diamond(001)-2×1 with the rest of the surface covered by H, reaction Cl* → Cl(g) (desorption of a radical) at a surface C atom, a neighbouring C bears H, 1.01 nm² cell
functional: ωB97M-V//r²SCAN+rVV10
remark: not checked against measurements
desorption reaction energy: 4.17 eV